formula; symmetry; theory; result
Ca₂Cu₄AlGe₃ (calcium copper aluminum germanide); P4̄m2, No. 115; r²SCAN; "mean Bader charge on calcium atoms 1.39 e; mean Bader charge on copper atoms -0.57 e; mean Bader charge on aluminum atoms 1.33 e; mean Bader charge on germanium atoms -0.61 e"
luberoite (Pt₅Se₄); -; r²SCAN; "mean Bader charge on platinum atoms 0.02 e; mean Bader charge on selenium atoms -0.03 e"
Ga2PbAt6; R3; r2SCAN+rVV10; "mean Bader charge on gallium atoms 0.60 e; mean Bader charge on lead atoms 0.87 e; mean Bader charge on astatine atoms -0.34 e"
La-Co-Zn compound La₃Co₃Zn; Cmcm, No. 63; r²SCAN; "mean Bader charge on lanthanum atoms 1.06 e; mean Bader charge on cobalt atoms -0.87 e; mean Bader charge on zinc atoms -0.56 e"
Ti₆GaSb₂ (titanium gallium antimonide); P6̄2m, No. 189; r²SCAN; "mean Bader charge on titanium atoms 0.99 e; mean Bader charge on gallium atoms -2.15 e; mean Bader charge on antimony atoms -1.89 e"
Zr-Co compound Zr₂Co; C2/m, No. 12; r²SCAN; "mean Bader charge on zirconium atoms 0.88 e; mean Bader charge on cobalt atoms -1.76 e"
Ca3SbP; C2/m; r2SCAN+rVV10; "mean Bader charge on calcium atoms 1.40 e; mean Bader charge on antimony atoms -2.08 e; mean Bader charge on phosphorus atoms -2.13 e"
TlSr₂CoO₅ (thallium strontium cobalt oxide); Cmc2₁, No. 36; r2SCAN+U; "mean Bader charge on thallium atoms 1.47 e; mean Bader charge on strontium atoms 1.60 e; mean Bader charge on cobalt atoms 1.59 e; mean Bader charge on oxygen atoms -1.25 e"